DFT results

BEEF-vdW gives a neutral vacant Ta site (VTa) in tetragonal RhRu<sub>2</sub>Ta in #123 (pure-element reservoirs, 32-atom supercell) (remark: doubtful: it includes the strain energy of another functional's geometry) a formation enthalpy of 4.3 eV. DFT-r2SCAN gives neutral Lu on the Rh site (LuRh) in C15 Rh<sub>2</sub>Lu in #227 (24-atom supercell, Lu-rich conditions) a formation enthalpy of 0.1 eV. WC predicts that a neutral Nb-on-Sn antisite in K2NbSnO6 in Fm-3m (40-atom cell, from the pure elements) (remark: doubtful: it includes the strain energy of another functional's geometry) has a formation enthalpy of -6.1 eV. MACE-MPA-0 (machine-learned potential) predicts that a neutral Sn vacancy (5-fold site) in Ba2Mg4Sn3Ge in P-4m2 (30-atom cell, from the pure elements) has a formation enthalpy of 2.0 eV. r2SCAN+rVV10 predicts that a neutral vacant Ge site (VGe) (4-fold site) in orthorhombic GeS in #38 (24-atom supercell, Ge-rich conditions) has a formation enthalpy of 1.2 eV. r2SCAN+SOC predicts that neutral Ag on the Au site (AgAu) (next to 8 Ag and 4 Au) in tetragonal Ag<sub>2</sub>Au<sub>3</sub> in #139 (25-atom supercell, Ag-rich conditions) (remark: doubtful: it includes the strain energy of another functional's geometry) has a formation enthalpy of 0.0 eV. SevenNet-0 (machine-learned potential) gives a neutral vacant F site (VF) (12-fold site) in trigonal ThNa<sub>2</sub>F<sub>6</sub> in #150 (pure-element reservoirs, 27-atom supercell) a formation enthalpy of 5.6 eV. r2SCAN+rVV10 gives a neutral Se interstitial in Li2MnSnSe4 in I-4 (32-atom cell, from the pure elements) (remark: doubtful: it includes the strain energy of another functional's geometry) a formation enthalpy of 1.3 eV. DFT-r2SCAN gives neutral interstitial Ga (Ga<sub>i</sub>) in tetragonal Ga<sub>6</sub>Y in #125 (28-atom supercell, Ga-rich conditions) (remark: doubtful) a formation enthalpy of 1.0 eV. vdW-DF-cx gives a neutral vacant Ge site (VGe) (site 2 of 3) in tetragonal Ir<sub>5</sub>Ge<sub>7</sub> in #107 (36-atom supercell, Ge-rich conditions) (remark: doubtful: it includes the strain energy of another functional's geometry) a formation enthalpy of 2.3 eV. DFT-PBEsol predicts that a neutral vacant Fe site (VFe) (site 2 of 4) in monoclinic GaFe<sub>8</sub>Hf<sub>3</sub> in #8 (pure-element reservoirs, 36-atom supercell) has a formation enthalpy of 2.8 eV. PET-OMat-S (machine-learned potential) predicts that a neutral Sr-on-Ca antisite in SrCa2TeO6 in R-3 (40-atom cell, from the pure elements) has a formation enthalpy of 0.1 eV. PET-OMAD-S (machine-learned potential) gives neutral Zn on the Na site (ZnNa) in tetragonal ZnNaSb in #129 ((001) biaxial strain ε = -1.5%, 24-atom cell, relative to the pure elements) a formation enthalpy of 1.6 eV. r2SCAN+rVV10 gives a neutral S-on-Se antisite in Rb4SSe in P4/mmm (48-atom cell, from the pure elements) a formation enthalpy of 0.0 eV. DFT-PBEsol predicts that neutral Se on the S site (SeS) in rhombohedral Pb<sub>8</sub>S<sub>3</sub>SeTe<sub>4</sub> in #166 (pure-element reservoirs, 32-atom supercell) has a formation enthalpy of 0.0 eV. vdW-DF2 predicts that a neutral vacant Pt site (VPt) in trigonal PtSn<sub>3</sub>S<sub>4</sub>Se<sub>4</sub> in #156 (pure-element reservoirs, 48-atom supercell) (remark: doubtful: it includes the strain energy of another functional's geometry) has a formation enthalpy of 3.9 eV. DFT-PBEsol predicts that neutral Sn on the vanadium site (Sn<sub>V</sub>) in tetragonal SnV<sub>4</sub>Ta<sub>3</sub> in #123 (pure-element reservoirs, 32-atom supercell) has a formation enthalpy of 1.0 eV. PET-OMAD-S (machine-learned potential) gives a neutral vacant Y site (VY) (site 1 of 3) in tetragonal ordered YIn<sub>0.2</sub>Al<sub>0.8</sub> in #123 (pure-element reservoirs, 40-atom supercell) a formation enthalpy of 1.8 eV. DFT-PBEsol predicts that a neutral vacant O site (VO) (next to 3 Li and 3 Ta) in cubic TaLi<sub>3</sub>O<sub>4</sub> in #217 (pure-element reservoirs, 32-atom supercell) has a formation enthalpy of 6.0 eV. DFT-r2SCAN predicts that a neutral vacant vanadium site (Va<sub>V</sub>) (14-fold site) in orthorhombic Mn<sub>4</sub>WV<sub>3</sub> in #47 (pure-element reservoirs, 32-atom supercell) has a formation enthalpy of 3.6 eV. DFT-HSE06 gives a neutral vacant Rh site (VRh) in monoclinic ZnRhY<sub>6</sub> in #12 (pure-element reservoirs, 32-atom supercell) (remark: doubtful: it includes the strain energy of another functional's geometry) a formation enthalpy of 2.5 eV. r2SCAN+SOC gives a neutral Rh vacancy (next to 4 Pt, 4 Rh and 4 V) in VRh2Pt in Ama2 (32-atom cell, from the pure elements) (remark: doubtful: it includes the strain energy of another functional's geometry) a formation enthalpy of 2.0 eV. r2SCAN+SOC predicts that a neutral C interstitial in HfTi2Si2 in P4/mbm (30-atom cell, from the pure elements) (remark: doubtful: it includes the strain energy of another functional's geometry) has a formation enthalpy of 0.0 eV. DFT-PBEsol gives a neutral vacant Sc site (VSc) (site 2 of 2) in orthorhombic FeSc<sub>3</sub>C<sub>3</sub> in #63 (pure-element reservoirs, 28-atom supercell) a formation enthalpy of 5.3 eV.